Simulation summary

BaAg2GaF8 (P-1) was studied in r2SCAN meta-GGA, where its elastic constant C<sub>45</sub> equals -1.7 GPa, its elastic constant C<sub>46</sub> equals 10.9 GPa and its elastic constant C<sub>56</sub> equals 0.2 GPa. Ba5GeSi2 (I4/mcm) was studied in r2SCAN meta-GGA, where its absorptive part of the interband relative permittivity at 0.5 eV equals 8.7, its absorptive part of the interband relative permittivity at 0.75 eV equals 10, its absorptive part of the interband relative permittivity at 1 eV equals 15, its absorptive part of the interband relative permittivity at 1.25 eV equals 12, its absorptive part of the interband relative permittivity at 1.5 eV equals 16 and its absorptive part of the interband relative permittivity at 2 eV equals 14.